| formula | symmetry | theory | result |
|---|---|---|---|
| MnCo$_6$Al$_5$ | #65 | DFT (r2SCAN) | root-mean-square displacement of Mn along one axis at 0 K 0.037 Å; root-mean-square displacement of Co along one axis at 0 K 0.037 Å; root-mean-square displacement of Al along one axis at 0 K 0.045 Å |
| BaZnO$_2$ | #62 | DFT (r2SCAN) | root-mean-square displacement of Ba along one axis at 0 K 0.037 Å; root-mean-square displacement of Zn along one axis at 0 K 0.045 Å; root-mean-square displacement of O along one axis at 0 K 0.060 Å |
| Ca$_2$Ru$_2$O$_7$ | #227 | DFT (r2SCAN) | root-mean-square displacement of Ca along one axis at 0 K 0.051 Å; root-mean-square displacement of Ru along one axis at 0 K 0.030 Å; root-mean-square displacement of O along one axis at 0 K 0.056 Å |
| SrGeF | R-3m | DFT (r2SCAN) | root-mean-square displacement of Sr along one axis at 0 K 0.042 Å; root-mean-square displacement of Ge along one axis at 0 K 0.042 Å; root-mean-square displacement of F along one axis at 0 K 0.065 Å |
| RbZr2(PO4)3 | R-3c | DFT (r2SCAN) | root-mean-square displacement of Rb along one axis at 0 K 0.061 Å; root-mean-square displacement of Zr along one axis at 0 K 0.033 Å; root-mean-square displacement of P along one axis at 0 K 0.040 Å; root-mean-square displacement of O along one axis at 0 K 0.063 Å |
| NaHg$_2$O$_2$I | #180 | DFT (r2SCAN) | root-mean-square displacement of Na along one axis at 0 K 0.074 Å; root-mean-square displacement of Hg along one axis at 0 K 0.039 Å; root-mean-square displacement of O along one axis at 0 K 0.063 Å; root-mean-square displacement of I along one axis at 0 K 0.048 Å |
| SrCa$_2$As$_2$ | #164 | r2SCAN+rVV10 | root-mean-square displacement of Sr along one axis at 0 K 0.047 Å; root-mean-square displacement of Ca along one axis at 0 K 0.053 Å; root-mean-square displacement of As along one axis at 0 K 0.045 Å |
| Hf$_2$S | #194 | DFT (r2SCAN) | root-mean-square displacement of Hf along one axis at 0 K 0.029 Å; root-mean-square displacement of S along one axis at 0 K 0.044 Å |
| In4Sb2S9 | P-3c1 | DFT (r2SCAN) | root-mean-square displacement of In along one axis at 0 K 0.043 Å; root-mean-square displacement of Sb along one axis at 0 K 0.044 Å; root-mean-square displacement of S along one axis at 0 K 0.056 Å |
| Ca$_2$HfO$_4$ | #61 | DFT (r2SCAN) | root-mean-square displacement of Ca along one axis at 0 K 0.047 Å; root-mean-square displacement of Hf along one axis at 0 K 0.028 Å; root-mean-square displacement of O along one axis at 0 K 0.058 Å |
| CaFeGaO4 | Cmcm | r2SCAN+U | root-mean-square displacement of Ca along one axis at 0 K 0.046 Å; root-mean-square displacement of Fe along one axis at 0 K 0.041 Å; root-mean-square displacement of Ga along one axis at 0 K 0.039 Å; root-mean-square displacement of O along one axis at 0 K 0.057 Å |
| Ca5In2Sb6 | Pbam | r2SCAN+rVV10 | root-mean-square displacement of Ca along one axis at 0 K 0.056 Å; root-mean-square displacement of In along one axis at 0 K 0.042 Å; root-mean-square displacement of Sb along one axis at 0 K 0.041 Å |
| Na$_4$Al$_3$Ge$_3$O$_{12}$I | #218 | DFT (r2SCAN) | root-mean-square displacement of Na along one axis at 0 K 0.070 Å; root-mean-square displacement of Al along one axis at 0 K 0.045 Å; root-mean-square displacement of Ge along one axis at 0 K 0.037 Å; root-mean-square displacement of O along one axis at 0 K 0.062 Å; root-mean-square displacement of I along one axis at 0 K 0.055 Å |
| NaBC$_4$O$_8$ | #63 | DFT (r2SCAN) | root-mean-square displacement of Na along one axis at 0 K 0.079 Å; root-mean-square displacement of B along one axis at 0 K 0.059 Å; root-mean-square displacement of C along one axis at 0 K 0.058 Å; root-mean-square displacement of O along one axis at 0 K 0.067 Å |
| Cs$_2$AgTaS$_4$ | #70 | r2SCAN+rVV10 | root-mean-square displacement of Cs along one axis at 0 K 0.053 Å; root-mean-square displacement of Ag along one axis at 0 K 0.054 Å; root-mean-square displacement of Ta along one axis at 0 K 0.036 Å; root-mean-square displacement of S along one axis at 0 K 0.060 Å |
| GdBO3 | C2/c | DFT (r2SCAN) | root-mean-square displacement of Gd along one axis at 0 K 0.030 Å; root-mean-square displacement of B along one axis at 0 K 0.049 Å; root-mean-square displacement of O along one axis at 0 K 0.052 Å |
| LaYO$_3$ | #73 | DFT (r2SCAN) | root-mean-square displacement of La along one axis at 0 K 0.033 Å; root-mean-square displacement of Y along one axis at 0 K 0.035 Å; root-mean-square displacement of O along one axis at 0 K 0.058 Å |
| BaSnP$_2$Se$_8$ | #147 | r2SCAN+rVV10 | root-mean-square displacement of Ba along one axis at 0 K 0.048 Å; root-mean-square displacement of Sn along one axis at 0 K 0.041 Å; root-mean-square displacement of P along one axis at 0 K 0.048 Å; root-mean-square displacement of Se along one axis at 0 K 0.049 Å |
| BaP$_3$ | #12 | DFT (r2SCAN) | root-mean-square displacement of Ba along one axis at 0 K 0.041 Å; root-mean-square displacement of P along one axis at 0 K 0.053 Å |
| fluorite-type PtGa$_2$ | - | DFT (r2SCAN) | root-mean-square displacement of Pt along one axis at 0 K 0.036 Å; root-mean-square displacement of Ga along one axis at 0 K 0.044 Å |
| MnSO$_4$ | #31 | r2SCAN+U | root-mean-square displacement of Mn along one axis at 0 K 0.048 Å; root-mean-square displacement of S along one axis at 0 K 0.042 Å; root-mean-square displacement of O along one axis at 0 K 0.061 Å |
| orthorhombic-I ZrO2 | Pbca | DFT (r2SCAN) | root-mean-square displacement of Zr along one axis at 0 K 0.031 Å; root-mean-square displacement of O along one axis at 0 K 0.053 Å |
| LaAgO$_2$ | #194 | DFT (r2SCAN) | root-mean-square displacement of Ag along one axis at 0 K 0.049 Å; root-mean-square displacement of La along one axis at 0 K 0.036 Å; root-mean-square displacement of O along one axis at 0 K 0.059 Å |
| Gd$_2$GeO$_5$ | #14 | DFT (r2SCAN) | root-mean-square displacement of Gd along one axis at 0 K 0.031 Å; root-mean-square displacement of Ge along one axis at 0 K 0.034 Å; root-mean-square displacement of O along one axis at 0 K 0.058 Å |